Calculated properties

Compound	Case	Theory	Remark	Binding energy (positive if bound) relative to interstitial H 4.7 Å into the amorphous InGaZnO4 (Fermi level at the VBM of amorphous InGaZnO4) [eV]	Binding energy (positive if bound) relative to interstitial H 4.7 Å into the amorphous InGaZnO4 (Fermi level at mid-gap of amorphous InGaZnO4) [eV]	Binding energy (positive if bound) relative to interstitial H 4.7 Å into the amorphous InGaZnO4 (Fermi level at the CBM of amorphous InGaZnO4) [eV]
Mg_Ga-H complex near the a-Al<sub>2</sub>O<sub>3</sub>/a-InGaZnO<sub>4</sub> interface	2.3 Å into the a-InGaZnO<sub>4</sub> from interface 1	r2SCAN	one site in one model; includes a wider rearrangement of the stack; not checked against measurements	-0.14	0.48	0.48